## a-InGaZnO4 (cooling rate 3 K/ps), H atom (neighbours Zn at 1.70 Å (which has 4 O), Zn at 1.83 Å (5 O); nearest O at 2.48 and 2.57 Å) at interstitial H (charge 0; as H on metal; nearest metals Zn at 1.7 Å, Zn at 1.8 Å, Ga at 2.9 Å, Zn at 3.4 Å and Zn at 3.5 Å)
HSE06 on r²SCAN geometries results
remark: a learned potential made the glass; this form is never the stable one in HSE06
spin-up minus spin-down s-electron count in the atomic PAW sphere: 0.205 electrons